formula & symmetry & case & functional & remark & result \\
\hline
InGaZnO4 & P2/m & Re on Ga's site, Ga and Zn ordered in rows, charge +1, spin 3/2, about C1 symmetry, nucleus: In with 6 O at 2.13 to 2.25 Å, 3.7 Å from the atom with the most spin & r2SCAN on HSE06 geometries & the sign means little, as η is near 1 & ¹¹⁵In nuclear quadrupole coupling constant -159 MHz \\
Si(100)-(2×1) with Br-saturated dimers (1 Br on each dimer Si) & - & one impact of a neutral 25 eV He atom, incidence normal to the surface, impact site 0.1 Å from the uppermost Si atom, passing 0.77 Å from Br sitting 2.1 Å above the top and 0.10 Å from Si sitting at the top, target at 0 K, depths relative to the host's topmost atom, positive down & r2SCAN molecular dynamics & one trajectory, not a mean & projectile kinetic energy at 11.2 fs 20.06 eV; projectile kinetic energy at 13.3 fs 18.89 eV; projectile kinetic energy at 35.7 fs 16.05 eV; projectile kinetic energy at 57.4 fs 16.64 eV; projectile kinetic energy at 82.3 fs 15.57 eV; projectile kinetic energy at 103.3 fs 16.88 eV \\
m-hafnium oxide & - & hafnium-site silicon neighboring oxygen-site carbon, 4-fold Hf-coordinated O site, mean distance 2.20 Å, total magnetic moment 0 μB for q = +2 and 1 μB for q = +1, metastable configuration for q = +2 & HISS + one-dimensional multiphonon theory with HSE06 coupling & it has rearranged away from the named sites; one charge is never the lowest (negative U); other routes probably dominate; depends on where the coupling is taken; such values missed their lab check badly, and real capture can be far faster & direct NMP electron capture cross section, 300 K, charge state +2 1.1e-24 cm² \\
aqueous cleavage of the Si-Si bond of SiH(OSiH3)2-SiH3 (a cluster model of silicon's native oxide) by water (helped by H3PO4) & - & 3 additional explicit H₂O, etchant at 1 mol L⁻¹, associative reaction path & PBE0-D3(BJ)/SMD//B3LYP-D4 & this method missed its lab check; the change with temperature is unreliable & lg(k/s⁻¹) per bond from Eyring theory at 80 °C and c(etchant) = 1 mol/L -4.7; lg(k/s⁻¹) per bond from Eyring theory at 160 °C and c(etchant) = 1 mol/L -3.4 \\
cleavage of adsorbed N2H4 into 2 surface-bound NH2 fragments on the (111) surface of iridium already carrying 1.9 acetylacetonate groups per square nanometer & - & 1.61 nm² cell, acac: acetylacetonate & RPBE//rev-vdW-DF2 & the clean surface's cell may differ in width & coverage-induced shift of the transition-state energy from its clean-surface value, both relative to the gas phase 0.10 eV \\
aluminum nitride & - & aluminum-site zirconium neighboring aluminum-site beryllium, most favourable atomic arrangement for each defect charge & HSE06 & not checked against measurements & lowest eigenvalue of the elastic dipole tensor in charge state +1, with the Fermi level at the VBM (positive for lattice expansion) 5.7 eV; elastic dipole tensor, middle principal component, q = +1, E_F at VBM, positive if the defect expands the lattice 6.2 eV; highest principal component of the elastic dipole tensor, P_max (charge state +1, Fermi level at the valence band maximum, positive for expansion of the host) 13.3 eV \\
fluorinated (111) surface of cubic bixbyite In2O3, 3.4 F atoms/nm² & - & ligand transfer F* + AlCl(CH3)2 → Cl* + AlF(CH3)2, which hands Cl to a top In atom (originally bonded to 3 O and 3 F), lateral cell area of 1.78 nm² & rev-vdW-DF2//r2SCAN+rVV10 & r2SCAN+rVV10 missed its lab check on barriers; a higher saddle may lie on the way; a lower path may exist; the saddle may be that of another motion & ΔE_TS (relative to the separated reactants) -0.81 eV; reverse barrier from the adsorbed products 1.59 eV \\
hydroxylated α-Al2O3(0001) termination with 15.3 μ-OH/nm² & - & C atom (in a molecule with no bond to the surface; bonded to 3 H and C; one of 4 alike) of intact adsorbed SiH2(NEt2)2, coverage = 0.73/nm2 & HSE06 ΔSCF on r2SCAN+rVV10 geometries & not checked against measurements & C 1s chemical shift with respect to C bonded to 3 H and C in BDEAS vapor -0.95 eV \\
h-boron nitride & - & antisite nitrogen on the boron sublattice neighboring antisite boron on the nitrogen sublattice, at the measured lattice, charge -1, spin 1/2, about C1 symmetry, nucleus: N with 3 B at 1.43 to 1.47 Å, 2.6 Å from the atom with the most spin & HSE06 & this charge is never the stable one & ¹⁴N Fermi contact hyperfine constant -3.83 MHz; axial part b of the ¹⁴N hyperfine interaction (A∥ = a_iso + 2b) -0.46 MHz; ¹⁴N quadrupole coupling constant e²qQ/h -0.80 MHz; electric field gradient asymmetry parameter 0.58; atomic spin population (Voronoi partitioning) 0.000 electrons; l = 0 projected spin population in the atom's PAW sphere -0.002 electrons \\
amorphous In-Ga-Zn oxide (In:Ga:Zn = 2:3:1) & - & O atom (bonded to 2 In and 1 Ga at 1.80 to 2.21 Å), defect-free, quenched sample 6 & r2SCAN & such values missed their lab check; a learned potential made the glass & nuclear quadrupole coupling constant C_Q of ¹⁷O 5.09 MHz; quadrupolar asymmetry parameter η_Q 0.38 \\
wurtzite ZnO & P63mc & N on O's site next to a vacancy of Zn, net spin 2 μB at charge +1 and 1 μB at charge 0, in a metastable form at charge +1 & DD-r2SCAN & one charge is never the lowest (negative U) & configuration-coordinate difference ΔQ between the q = +1 and q = 0 equilibrium geometries 3.41 amu^½ Å; largest single-atom relaxation between charge states +1 and 0 0.20 angstrom \\
Ni in place of one Mo atom 4.6 Å below the Mo(100) surface & - & - & BEEF-vdW on rescaled rev-vdW-DF2 geometries & the same calculation in rev-vdW-DF2 missed its lab check on pure metals; run without spin, though it may be magnetic & Ni-for-Mo replacement energy (reference states: ferromagnetic solid for Ni, elemental solid for Mo) 0.88 eV \\
clean GaN(10-10) & - & surface Ga atom (bonded to 3 N, and to O of the adsorbate; level with the adsorbate-free surface's top heavy atom; one of 2 alike) beside reacted RuO4 (split into O3Ru (on Ga and N) and O (on Ga)), coverage = 1.01/nm2 & r2SCAN on r2SCAN+rVV10 geometries & other products may be lower & atoms-in-molecules (AIM) charge on Ga in the ground state 1.66 e; QTAIM charge of Ga in the presence of the core hole, including the hole's charge 1.98 e; initial-state Ga 2p3/2 CLS range over like atoms (max − min) 0.19 eV \\
NiCl2(a) + Al(a) → AlCl(a) + NiCl(a) on NiAl(100) (Al-terminated) & - & - & optB88-vdW//rev-vdW-DF2 & this method puts whole depositions too far uphill & reaction energy for separately adsorbed reactants and products 0.12 eV \\
Zn diffusion along the coincidence interface of Cu(111) with O-terminated α-quartz SiO2(0001) & - & matched at 4:1 surface cells, rotated by 0°, SiO2 strained by 2.8% and 2.8% & r2SCAN & this method missed its lab check; an idealized interface & E_m(Zn_Cu–V_Cu) along [-101] 1.52 eV; E_m(Zn_Cu–V_Cu) along [1-21] 1.52 eV \\
otherwise clean InAs(110) surface & - & reaction PH2* → PH* + H* (decomposition of an adsorbed fragment; the group's H moves to a surface As atom that is three or more bonds from its site) at two bonded surface atoms (In-PH2 and As-H), 1.57 nm² slab cell & ωB97M-V//r2SCAN+rVV10 & r2SCAN+rVV10 missed its lab check on barriers; the surface rearranged as it relaxed & ΔE‡ 1.91 eV; reverse barrier 0.53 eV \\
copper & Fm-3m & interstitial C paired with Ir substituting for Cu, 108-atom host supercell & r2SCAN & - & pair separation r(Ir–C) for the most stable structure identified 1.89 angstrom \\
MgZn7Se8 & F-43m & Ba on Mg's site, an ordered alloy & DD-RSH-CAM & - & nearest-neighbour Ba–Se distance, charge state +2 2.98 angstrom; distance of the Ba atom from the lattice site, charge +2 1.65 angstrom; nearest-neighbour Ba–Se distance, charge state +1 2.91 angstrom; distance of the Ba atom from the lattice site, charge +1 0.90 angstrom; nearest-neighbour Ba–Se distance, charge state 0 2.92 angstrom; distance of the Ba atom from the lattice site, charge 0 0.84 angstrom \\
monoclinic (P21/c) ZrO2 with La on 12.5% of the cation sites and W on 6.25% of the cation sites & - & stress-free, one quasi-random Zr26La4W2O64 cell & PBEsol & not checked against measurements; the monoclinic phase is strongly distorted & energy referenced to the polar Pca21 structure -35.4 meV per formula unit \\
initially clean GaAs(110) with 8.9 adsorbed HBr molecules per nm² & - & lateral cell area of 1.35 nm² & rev-vdW-DF2//r2SCAN+rVV10 & a rebuilt layer, which a real surface needn't reach; r2SCAN+rVV10 missed its lab check on level shifts & E_vac(modified) − E_vac(unmodified), each relative to the potential deep in the slab 0.30 eV \\
clean rhodium (111) surface & - & ordered monolayer of the phosphonic acid C18H39O3P (R-PO(OH)2 → RPO3* + H2, R = octadecyl), 2-molecule cell, 4.6 molecules/nm² & rev-vdW-DF2 & this kind of calculation missed its lab check; such changes were mostly too negative & Φ_coated − Φ_uncoated -1.14 eV \\
ligand-exchange pathway from Rh(CH3)3F3 + Al(CH3)3 to Rh(CH3)4F2 + Al(CH3)2F in the gas phase & - & - & ωB97X-D3(BJ) & a species has a lower, rearranged form & new Rh–C bond length in the first product 2.10 angstrom; Mayer's bond order for the new rhodium-carbon bond in the first-listed product 0.90; net atomic charge of Rh in the first product by Hirshfeld partitioning 0.62 e \\
cleavage of the ring–SiH3 bond in cyclo[C(CH3)(SiH3)CHCHCHCH]*, giving (MeCp)* and SiH3*, on the (021) face of ZrSi2 terminated by Si (axes c < a < b) & - & - & rev-vdW-DF2 & this method missed its lab check & reaction barrier measured from the adsorbed reactant 0.56 eV; transition-state energy relative to the gas-phase reactant -0.77 eV \\
hexagonal molybdenum ditelluride & - & ruthenium at an interstitial site & HSE06 & a lower state may be missing; less sure for a partly filled d or f shell; a charge may not be stable; this method missed its lab check & (-2/-1) charge transition level above the VBM 1.20 eV; (-2/-1) charge transition level below the CBM 0.01 eV \\